Calculated properties

crystal; method; remark; result
melt-quenched amorphous Ge₂₃Se₇₇; a learned potential; -; "mass density (ρ) 3.911 g/cm3; atomic number density ρ_0 30.387 atoms/nm³; ⟨r⟩ 2.462"
amorphous Al94Y6 oxide; r²SCAN+rVV10; a learned potential made the glass; "mass density (ρ) 3.311 g/cm3; modulus of elasticity in tension 159.375 GPa; mean coordination of the cations 4.704; mean bond distance 1.846 Å; formation energy per atom (E_form) -3.267 eV atom⁻¹"
melt-quenched amorphous Zr₀.₇₃Si₀.₂₇O₂; r²SCAN+rVV10; a learned potential made the glass; mass density (ρ) 4.69 g/cm3
melt-quenched amorphous Si₀.₆₁Y₀.₃₉O₁.₈₀₅; r²SCAN+rVV10; a learned potential made the glass; mass density (ρ) 3.54 g/cm3
melt-quenched amorphous Sb₁₉Se₃₉Te₄₂; r²SCAN+rVV10; a learned potential made the glass; "mass density (ρ) 5.379 g/cm3; modulus of elasticity in tension 18.877 GPa; ⟨CN⟩ 2.370; mean bond distance 2.699 Å; formation energy per atom (E_form) -0.013 eV atom⁻¹"
melt-quenched amorphous Ge₁₄Se₄₀Te₄₆; r²SCAN+rVV10; a learned potential made the glass; "mass density (ρ) 5.028 g/cm3; modulus of elasticity in tension 16.748 GPa; ⟨CN⟩ 2.370; mean bond distance 2.571 Å; formation energy per atom (E_form) -0.013 eV atom⁻¹"
melt-quenched amorphous Al₀.₆₄Sr₀.₂₂Hf₀.₀₇Si₀.₀₇O₁.₄₆; r²SCAN+rVV10; a learned potential made the glass; mass density (ρ) 3.86 g/cm3
melt-quenched amorphous Sn₀.₇₉Si₀.₂₁O₂; r²SCAN+rVV10; a learned potential made the glass; "mass density (ρ) 5.685 g/cm3; modulus of elasticity in tension 109.609 GPa; mean coordination of the cations 5.472; mean bond distance 2.001 Å; formation energy per atom (E_form) -1.948 eV atom⁻¹"
melt-quenched amorphous In₀.₆₅Zn₀.₃₅O₁.₃₂₅; r²SCAN+rVV10; a learned potential made the glass; mass density (ρ) 6.55 g/cm3
amorphous Sb26Ge12Te62; r²SCAN+rVV10; a learned potential made the glass; "mass density (ρ) 5.695 g/cm3; modulus of elasticity in tension 21.684 GPa; ⟨CN⟩ 2.680; mean bond distance 2.827 Å; formation energy per atom (E_form) 0.024 eV atom⁻¹"
melt-quenched amorphous Ca₀.₃₆B₀.₃₅Al₀.₂₉O₁.₃₂; r²SCAN+rVV10; a learned potential made the glass; mass density (ρ) 2.72 g/cm3
melt-quenched amorphous Si₀.₈₂Y₀.₁₂Al₀.₀₆OxNy (N/(N+O) = 0.56); r²SCAN+rVV10; a learned potential made the glass; "mass density (ρ) 3.228 g/cm3; modulus of elasticity in tension 165.133 GPa; mean coordination of the cations 4.269; mean bond distance 1.824 Å; formation energy per atom (E_form) -1.950 eV atom⁻¹"